Computed values

Q: What does rev-vdW-DF2 give for the reaction MoH2Cp2* → MoH2(Cp)* + (Cp)* on Mo(110) precovered with 11.4 H per nm² (surface cell area 1.75 nm²) (remark: this method missed its lab check on clean surfaces' barriers; the clean surface was searched harder than the layer; the clean surface's value is doubtful)?
A: The difference in gas-referenced transition-state energy between the covered and clean surfaces (covered − clean) is 0.92 eV.

Task: estimate the RPBE//rev-vdW-DF2 result for the reaction Ru(tmm)(CO)3* → Ru(CO)3* + tmm* on Ru(0001) precovered with 10.1 H per nm² (1.59 nm² cell, tmm: trimethylenemethane) (remark: the search may have missed a lower arrangement of the layer; DFT didn't follow the whole path; the clean surface's value is doubtful).
Answer: difference in gas-referenced transition-state energy between the covered and clean surfaces (covered − clean) 0.72 eV

Task: estimate the rev-vdW-DF2 result for the surface step Rh(CH2CHCH2)3* + O* → Rh(CH2CHCH2)2(CH2CHCH)* + OH* on an Rh(111) slab carrying 5.1 preadsorbed O atoms per nm² (surface cell area 1.57 nm²) (remark: this method missed its lab check on clean surfaces' barriers; the clean surface's cell may differ in width).
Answer: difference in gas-referenced transition-state energy between the covered and clean surfaces (covered − clean) 0.43 eV

Task: estimate the RPBE//rev-vdW-DF2 result for Al(C2H5)3* → Al(C2H5)2* + C2H5* on Al-terminated θ-CuAl2(001) with 8.2 preadsorbed Cl atoms per nm² (surface cell area 1.46 nm²) (remark: the surface itself rearranges; it binds differently on the clean surface).
Answer: difference in gas-referenced transition-state energy between the covered and clean surfaces (covered − clean) 1.06 eV

Task: estimate the RPBE//rev-vdW-DF2 result for the reaction Ir(MeCp)(chd)* → Ir(cyclo[CH2CHCHCHCHCH])(MeCp)* + H* on Ir(111) precovered with 7.4 O per nm² (1.61 nm² cell, chd: 1,3-cyclohexadiene).
Answer: difference in gas-referenced transition-state energy between the covered and clean surfaces (covered − clean) 0.11 eV

Task: estimate the rev-vdW-DF2 result for the reaction H2O* + O* → 2 OH* on Si-terminated tetragonal MoSi2(112) precovered with 14.5 O per nm² (surface cell area 1.24 nm²) (remark: this method missed its lab check on clean surfaces' barriers; the layer has a lower arrangement that the search missed; the surface itself rearranges; the layer rearranges into a lower form than its reference; may include a further rebuilding of the surface).
Answer: difference in gas-referenced transition-state energy between the covered and clean surfaces (covered − clean) -0.28 eV

Task: estimate the r2SCAN+rVV10//rev-vdW-DF2 result for the reaction SiH4* → SiH3* + H* on Ni/Si-terminated NiSi(111) precovered with 1.9 acac per nm² (1.54 nm² cell, acac: acetylacetonate) (remark: the same calculation in rev-vdW-DF2 missed its lab check on clean surfaces' barriers; the clean surface's cell may differ in width; the clean surface's value is doubtful).
Answer: difference in gas-referenced transition-state energy between the covered and clean surfaces (covered − clean) -0.01 eV

Task: estimate the RPBE//rev-vdW-DF2 result for the dissociation of SiH2I2* into SiHI2* and H* on the Si-terminated CoSi2(111) surface precovered with 16.1 Si atoms/nm² (surface cell area 1.12 nm²) (remark: the clean surface's value is doubtful; it binds differently on the clean surface).
Answer: difference in gas-referenced transition-state energy between the covered and clean surfaces (covered − clean) 0.34 eV